- reaction ZnHI(g) + e⁻ → ZnI⁺(g) + H⁻(g) + e⁻: ωB97M-V//ωB97X-D3(BJ) (remark: not checked against measurements) 0 K thermochemical threshold energy 10.80 eV
- a-SiO₂ (4.1 OH/nm²), reaction O-H* + MoCp2H2 → O-MoH(C5H5)2* + H2 (MoCp2H2 = bis(cyclopentadienyl)dihydridomolybdenum) at a full inhibitor layer of bis(dimethylamino)dimethylsilane (bound by SiMe2(NMe2)2 + H* → SiC4H12N* + C2H7N; 2.1 per nm²), 1.45 nm² cell, gas at 10 Pa: transition-state theory on r²SCAN+rVV10 (remark: not checked against measurements; a spectator ligand has slipped on or left its metal; an unconfirmed saddle; one patch of a glass that a learned potential made; the slab has a lower form; with estimated vibrations) Arrhenius activation energy at 250 °C, relative to the adsorbed state 3.01 eV, log10 of the prefactor of the reaction from the adsorbed state in s⁻¹ at 250 °C 12.7, log10 of the rate constant from the adsorbed state in s⁻¹ at 250 °C -16.2, log10 of the backward rate constant (s⁻¹) at 250 °C -7.9, log10 of the fraction of impinging molecules that react at 250 °C -26.7
- gas-phase dissociative electron attachment e⁻ + Te(iPr)Cl → TeCl⁻ + iPr: r²SCAN-D4//ωB97X-D3(BJ) (remark: not checked against measurements) 0 K thermochemical threshold energy -0.36 eV
- Si, F-Au pair (Fᵢ–Au_Si), charge -1, spin 1/2, about Cs symmetry, nucleus: Si with 4 Si at 2.35 to 2.36 Å, 3.79 Å from the atom with the most spin: PBEsol on HSE06 geometries (remark: a mean over unlike nuclei or directions; sensitive to the k-mesh) N↑ − N↓ in the atom's Voronoi cell 0.031 electrons
- amorphous SiBCN with 8% H (modelled as Si28B24N54C8H10), reaction B-N + HF → B-F + H-N of one molecule with one B-N bond, at one 1.44 Å bond picked for a low transition state, with the attacked B bonded to 3 N, and the leaving N to 1 H, 1 B and 1 Si at angles of 116° and 118° to the bond: transition-state theory on r²SCAN+rVV10 (remark: not checked against measurements; the glass is a bond-switching model; this glass's gap and easiest reactions may be those of defects; the highest of 2 saddles; the attacked bond doesn't fully break; no tunnelling or back reaction) log10 of the first-order rate constant in s⁻¹ at 400 °C for a molecule adjacent to the bond 8.7, log10 of the reaction rate per bond in s⁻¹ at 400 °C, in equilibrium with the gas at 1 bar 7.0, log10 of the first-order rate constant in s⁻¹ at 900 °C for a molecule adjacent to the bond 10.0, log10 of the reaction rate per bond in s⁻¹ at 900 °C, in equilibrium with the gas at 1 bar 6.3
- amorphous In-Ga-Zn oxide (In:Ga:Zn = 3:1:2), O atom (bonded to 2 In, 1 Ga and 1 Zn at 1.82 to 2.29 Å), defect-free, quenched sample 6: r2SCAN meta-GGA (remark: such values missed their lab check; a learned potential made the glass) ¹⁷O quadrupolar coupling constant C_Q 3.49 MHz, η (EFG) 0.36
- gas-phase reaction Ti(NMe2)3(OEt) → Ti(NMe2)2(OEt) + NMe2: r²SCAN-D4//PBE0-D3(BJ) (remark: not checked against measurements) enthalpy of bond dissociation at 298 K 318.8 kJ mol⁻¹
- pristine (0001) face of beta-Si₃N₄, band of the symmetric Si-N stretch of N bonded to Hf and two Si (mixed with the skeletal bend at Si bonded to Cl, Hf and three N; one mode per cell) at the reacting site after the step HfCl4 → HfCl3* + Cl*, 1.5 nm² cell: DFT (PBEsol) (remark: the product may have lower forms) mean bond length ⟨r⟩ of the stretching bonds 1.736 Å
- gaseous SiCl2(NMe3), name: dichloro(trimethylamine)silicon: binary-encounter-Bethe (BEB) theory on Hartree-Fock orbitals with an ωB97M-V threshold (remark: not checked against measurements) total electron impact ionisation cross-section at 70 eV 19.6 Å², total electron impact ionisation cross-section at 100 eV 18.9 Å², total electron impact ionisation cross-section at 200 eV 14.7 Å², total electron impact ionisation cross-section at 500 eV 8.49 Å², total electron impact ionisation cross-section at 1000 eV 5.11 Å²
- initially bare NiAl(110), after adsorbing 4.3 I per nm², removal of one surface atom as NiI2(g), 0.92 nm² cell: RPBE//r²SCAN+rVV10 (remark: not checked against measurements; an upper bound) lowest removal energy found among the sites, with any ligands supplied by the surface 3.61 eV
- gas-phase dissociation Me2NNH2 → NMe2 + NH2, parent molecule: 1,1-dimethylhydrazine: B2GP-PLYP-D3(BJ)//ωB97X-D3(BJ) (remark: not checked against measurements) dissociation energy at 0 K 2.49 eV
- reaction Ti(CH3)2Cp2(g) + 4 SiHCl3(g) + 4 H2(g) → TiSi2(s) + 2 SiCl4(g) + 6 C2H4(g) + 4 HCl(g): r²SCAN+rVV10//rev-vdW-DF2 (remark: this method missed its lab check, putting depositions too far uphill) ΔE_elec of reaction 4.42 eV, reaction free energy at 200 °C with each gas at 1 bar 2.33 eV, reaction free energy at 300 °C with each gas at 1 bar 1.81 eV, reaction free energy at 400 °C with each gas at 1 bar 1.31 eV
- the gas-phase reaction WCl(NH2)5 → W(NH2)5 + Cl: a collision-limit estimate on CCSD(T)//PBE0-D3(BJ) (remark: not checked against measurements) upper bound on log10(k∞/s⁻¹) at 200 °C -11.6, upper bound on log10(k∞/s⁻¹) at 300 °C -6.5, upper bound on log10(k∞/s⁻¹) at 400 °C -2.9
- O₂ surface species on a NiSi₂(111) slab with silicon termination: detailed balance with unit sticking on RPBE//rev-vdW-DF2 (remark: the same calculation in rev-vdW-DF2 missed its lab check on binding energies; some starts fell apart, so it may be short-lived) desorption rate constant at 200 °C, log10(k/s⁻¹) 1.4, desorption rate constant at 300 °C, log10(k/s⁻¹) 3.8, desorption rate constant at 400 °C, log10(k/s⁻¹) 5.4
- C [Fd3̄m], in biaxial tension in (100), equal strains in the plane, free along its normal: DFT (PBEsol) true stress averaged over the two in-plane directions at ε_biax = 24% 114.8 GPa, true stress averaged over the two in-plane directions at ε_biax = 26% 115.3 GPa, true stress averaged over the two in-plane directions at ε_biax = 28% 115.1 GPa, true stress averaged over the two in-plane directions at ε_biax = 30% 114.3 GPa, true stress averaged over the two in-plane directions at ε_biax = 32% 113.1 GPa, true stress averaged over the two in-plane directions at ε_biax = 34% 111.5 GPa
- a-InZnO (In:Zn = 1:5), O atom (bonded to 2 In and 2 Zn; 3.08 Å from the defect) at an O vacancy (charge 0; the missing O was bonded to 4 Zn; nearest metals Zn at 1.5 Å, Zn at 1.8 Å, Zn at 2.0 Å, Zn at 2.4 Å and Zn at 3.2 Å): LAK on r²SCAN geometries (remark: such values missed their lab check; a learned potential made the glass; the sign means little, as η is near 1) ¹⁷O quadrupolar coupling constant C_Q -2.54 MHz